Computed values

the gas-phase electron-impact dissociative ionization PH2(SiH3) + e⁻ → H⁺ + PH(SiH3) + 2e⁻ was studied in ωB97M-V//ωB97X-D3(BJ) (remark: not checked against measurements), where its thermochemical threshold at 0 K equals 16.93 eV. The reaction O-[C3H9Si]* + Mo(NtBu)2(NMe2)2 → O-Mo(NtBu)2(NMe2)* + [C3H9Si]NMe2 (Mo(NtBu)2(NMe2)2 = bis(tert-butylimido)bis(dimethylamido)molybdenum) at a full inhibitor layer of (dimethylamino)trimethylsilane (bound by SiMe3(NMe2) + H* → SiC3H9* + C2H7N; 2.7 per nm²), less one molecule per cell, on OH-terminated amorphous Al2O3 (7.2 OH nm⁻²) (1.11 nm² surface unit cell, gas-phase pressure of 10 Pa) was studied in transition-state theory on optB88-vdW//r2SCAN+rVV10 (remark: not checked against measurements; crowded by its periodic images; one patch of a glass that a learned potential made; the slab has a lower form; with estimated vibrations), where its lg(r_net / s⁻¹) per site, competing pathways excluded, T = 150 °C equals -10.8, its lg(r_net / s⁻¹) per site, competing pathways excluded, T = 250 °C equals -9.0 and its lg(r_net / s⁻¹) per site, competing pathways excluded, T = 350 °C equals -8.4. Within r2SCAN+rVV10, a vacuum-separated Hf0.5Zr0.5O2 (001) slab containing 6 cation layers and constructed from the monoclinic structure (space group P21/c) (Hf and Zr occupying alternate planes, -1.5% equibiaxial strain, adsorbate-free) (remark: not checked against measurements; the k-mesh can miss a band edge) is found to have an ionisation energy on the higher-vacuum-level side of 7.48 eV, an E_vac − E_VBM at the surface with the lower E_vac of 7.36 eV, an electron affinity referenced to the higher of the slab's two vacuum levels of 3.56 eV, an E_vac − E_CBM on the side where the vacuum level is lower of 3.45 eV and a theoretical energy band gap (counting any surface states) of 3.9 eV. Within ωB97M-V//ωB97X-D3(BJ), H⁺ loss from the rearranged gas-phase CHF2O⁺ ion to give COF2 (parent molecule: difluoromethoxy radical) (remark: not checked against measurements) is found to have a dissociation energy at 0 K of 6.35 eV.